First-principles data

Compound, System, Method, Remark, Result
gaseous AlCl2(NEtMe), name: dichloro(ethylmethylamido)aluminium, CCSD(T)//ωB97X-D3(BJ), not checked against measurements, adiabatic ionization potential 8.41 eV; adiabatic EA 0.69 eV; VDE of the anion 1.80 eV
gaseous PtS2, name: platinum disulfide, PBE0-D3(BJ)//ωB97X-D3(BJ), not checked against measurements; a ground state's spin is unsure, adiabatic IE with rearrangement upon ionization 9.32 eV
gaseous Hf(CF3)(OMe)2, name: dimethoxo(trifluoromethyl)hafnium, ωB97M-V//ωB97X-D3(BJ), not checked against measurements, adiabatic IE with rearrangement upon ionization 4.75 eV
gaseous CH2FCHF, "name: 1,2-difluoroethyl radical", B2GP-PLYP-D3(BJ)//ωB97X-D3(BJ), -, adiabatic ionization potential 8.51 eV
gaseous AlEt2Cl, name: chlorodiethylaluminium, r2SCAN-D4//ωB97X-D3(BJ), -, adiabatic ionization potential 8.46 eV
gaseous P2, name: diphosphorus, PBE0-D3(BJ)//ωB97X-D3(BJ), not checked against measurements, adiabatic ionization potential 10.33 eV; vertical electron affinity EA_v 0.58 eV; adiabatic EA 0.75 eV; VDE of the anion 0.82 eV
gaseous Pt(CO)3, name: tricarbonylplatinum, ωB97M-V//ωB97X-D3(BJ), -, adiabatic ionization potential 8.40 eV
gaseous Ga, name: gallium atom, ωB97M-V//ωB97X-D3(BJ), not checked against measurements, adiabatic ionization potential 5.92 eV
gaseous SbH(NHMe), name: hydrido(methylamido)antimony, ωB97M-V//ωB97X-D3(BJ), not checked against measurements, adiabatic ionization potential 6.97 eV
gaseous GaH2F, name: fluorodihydridogallium, B2GP-PLYP-D3(BJ)//ωB97X-D3(BJ), not checked against measurements, adiabatic IE with rearrangement upon ionization 9.34 eV; adiabatic EA 0.42 eV; VDE of the anion 1.35 eV
gaseous nBuNH2, name: butylamine, r2SCAN-D4//ωB97X-D3(BJ), -, adiabatic ionization potential 8.21 eV
gaseous GeCl4, name: germanium tetrachloride, B2GP-PLYP-D3(BJ)//ωB97X-D3(BJ), not checked against measurements, adiabatic ionization potential 11.33 eV; vertical electron affinity EA_v 0.63 eV; adiabatic EA 1.86 eV; VDE of the anion 3.49 eV
gaseous Ge(SiH3)4, name: tetrakis(silyl)germane, ωB97M-V//ωB97X-D3(BJ), not checked against measurements, adiabatic ionization potential 8.62 eV; adiabatic EA 0.22 eV; VDE of the anion 1.55 eV
gaseous CCl3I, name: trichloroiodomethane, CCSD(T)//ωB97X-D3(BJ), not checked against measurements, AIE (cation is a loosely bound fragment complex) 9.46 eV; vertical electron affinity EA_v 0.61 eV; adiabatic EA 1.69 eV; VDE of the anion 2.64 eV
gaseous CFCl, name: chlorofluoromethylene, r2SCAN-D4//ωB97X-D3(BJ), -, adiabatic ionization potential 9.83 eV
gaseous Si(SiMe3)F2, name: difluoro(trimethylsilyl)silicon, ωB97M-V//ωB97X-D3(BJ), -, adiabatic ionization potential 6.59 eV
gaseous C7H5N2 (SMILES N#Cc1ccc([NH])cc1), -, ωB97M-V//ωB97X-D3(BJ), not checked against measurements, adiabatic ionization potential 8.54 eV
gaseous C2F, name: fluoroethynyl radical, B2GP-PLYP-D3(BJ)//ωB97X-D3(BJ), -, adiabatic ionization potential 11.19 eV; adiabatic EA 3.22 eV
gaseous CF3OCH2, -, ωB97M-V//ωB97X-D3(BJ), not checked against measurements, adiabatic ionization potential 8.04 eV
gaseous C6H4Cl (SMILES Clc1[c]cccc1), -, ωB97M-V//ωB97X-D3(BJ), not checked against measurements, adiabatic ionization potential 8.53 eV
gaseous GaMe2(nPr), name: dimethyl(propyl)gallium, r2SCAN-D4//ωB97X-D3(BJ), not checked against measurements, adiabatic ionization potential 7.79 eV
gaseous NiI2, name: nickel diiodide, CCSD(T)//ωB97X-D3(BJ), not checked against measurements; the ion may have a lower form, adiabatic IE with rearrangement upon ionization 9.44 eV
gaseous GeCl(NEtMe), name: chloro(ethylmethylamido)germanium, ωB97M-V//ωB97X-D3(BJ), not checked against measurements, adiabatic ionization potential 8.25 eV
gaseous GeF2, name: difluorogermylene, r2SCAN-D4//ωB97X-D3(BJ), not checked against measurements, adiabatic ionization potential 11.37 eV; vertical electron affinity EA_v 0.70 eV; adiabatic EA 0.86 eV; VDE of the anion 1.02 eV